First-principles data

HSE06 hybrid DFT predicts that the (1 1 0) facet of francium niobium bromide (Fr2NbBr6) (space group Fm-3m, No. 225) (d_slab = 15.2 Å) has a vacuum work function of 4.4 eV.

MS-PBEl gives Te_As (site 1 of 2) in Ga4As3Bi (space group C2, No. 5) (site fraction 1/18) (remark: doubtful: it includes the strain energy of another functional's geometry) an energy of substitution of 0.4 eV.

DFT (PBEsol) gives CoAl4 (space group I4/mmm) a DOS within ~0.4 eV of E_F of 0.441 states/eV per atom.

B3PW91 predicts that Rb2ZrBr3Cl3 (space group Fmm2, No. 42) has a calculated energy gap of 4.4 eV.

PET-OMat-S (machine-learned potential) gives the (10-10) facet of yttrium iron silicide (Y2Fe3Si) (space group P63/mmc, No. 194) (d_slab = 8.8 Å) a surface energy per unit area of 1.2 J/m^2.

PBEsol+SOC predicts that the (11-20) facet of potassium samarium sulfide (KSmS2) (space group R-3m, No. 166) (d_slab = 4.1 Å) has a magnetic moment per atom of 1.2 μB per atom.

vdW-DF-C09 predicts that the (0 1 0) facet of strontium hafnium lead oxide (Sr2HfPbO6) (space group P21/c, No. 14) (d_slab = 5.9 Å) has a conduction band minimum below the vacuum level of 3.0 eV.

PBEsol+DMFT gives Ta7Nb7V7C13P (space group R3, No. 146) a maximum dynamically screened moment of a d shell in the paramagnetic state of 0.223 Bohr magnetons and a largest equal-time local magnetic moment of any d shell of 1.772 Bohr magnetons.

r2SCAN meta-GGA gives a sheet of PtTeSe4 a calculated max. energy gap near E_F of 0.685 eV and a calculated electronic gap between occupied and empty levels of 0.685 eV.

rVV10 gives a free-standing 2D crystal of NdTe3 (neodymium tritelluride) (space group Cmcm, No. 63) (2 layers thick) a near-E_F spin polarization of 41.80 % and a maximum local spin moment of 3.148 Bohr magnetons.

r2SCAN meta-GGA gives the (0 1 0) facet of Ir5Pt intermetallic (space group Cmmm, No. 65) (d_slab = 5.8 Å) a surface energy per unit area of 3.3 J/m^2.

HSE06 hybrid DFT gives the (0 0 1) facet of Ba9Ga4 intermetallic (space group I4/m, No. 87) (d_slab = 8.4 Å) a DOS within ~0.2 eV of E_F of 0.814 states/eV per atom.

HSE06 hybrid DFT predicts that the (0 1 0) facet of IrIn intermetallic (space group C2/m, No. 12) (d_slab = 4.4 Å) has a DOS within ~0.2 eV of E_F of 0.509 states/eV per atom.

r²SCAN+SOC predicts that the (0 0 1) facet of tungsten phosphide (WP4) (space group C2/c, No. 15) (d_slab = 10.9 Å) has a surface energy per unit area of 1.0 J/m^2.

optB88-vdW predicts that Re substituting for Hf in Hf2S (space group P63/mmc) (1 in 16) (remark: doubtful: it includes the strain energy of another functional's geometry) has an energy of substitution of 1.7 eV.

r2SCAN meta-GGA predicts that the (1 1 0) facet of TaTcIrAl intermetallic (space group F-43m, No. 216) (d_slab = 8.7 Å) has a nearest-neighbor distance averaged over all atoms of 2.605 Å, a slab thickness between the outermost nuclei of 6.756 Å and a minimum interatomic distance of 2.565 Å.

r²SCAN+SOC gives PtS (platinous sulfide) (space group P42/m, No. 84) a calculated max. energy gap near E_F of 0.393 eV and a calculated electronic gap between occupied and empty levels of 0.393 eV. Experiment gives PtS (tetragonal, B17, P42/mmc) an optical gap of 0.8 eV (polycrystal).

r2SCAN meta-GGA gives a neutral Ni interstitial in Ti6NiBi2 (space group P31m) (27-atom cell) a DOS within ~0.4 eV of E_F of 0.830 states/eV per atom.

DFT (PBEsol) predicts that Te_Br (site 2 of 3) in lanthanum gold bromide (La4AuBr5) (space group C2/m, No. 12) (site fraction 1/15) (remark: doubtful: it relaxed to a cell whose proportions differ from the given one's by over 8%) has a DOS within ~0.4 eV of E_F of 0.661 states/eV per atom.

mBEEF gives neutral V_Zr (site 5 of 5) in ScZr12Al3 intermetallic (space group P4/mmm, No. 123) (calculated in a cell of 32 atoms) a DOS within ~0.4 eV of E_F of 1.056 states/eV per atom.

HSE06 hybrid DFT predicts that a neutral Sb-on-Si antisite in Ni9Si2Sb (space group P4/mmm) (48-atom cell, from the pure elements) (remark: doubtful: it includes the strain energy of another functional's geometry) has an energy of formation of 1.2 eV.

r2SCAN meta-GGA predicts that neutral Hf_Ni in hafnium nickel silicide (HfNi4Si2) (space group P42/mnm, No. 136) (calculated in a cell of 28 atoms) has a DOS within ~0.4 eV of E_F of 0.653 states/eV per atom.

DFT (PBEsol) predicts that Sc2Fe3Al intermetallic (space group P63/mmc, No. 194) has a volume of 14 A^3/atom.

HISS predicts that the (110) surface of Tl3In2I5 (space group C2/m) (9.2 Å film) (remark: doubtful: it includes the strain energy of another functional's geometry) has a surface energy per unit area of 0.1 J/m^2.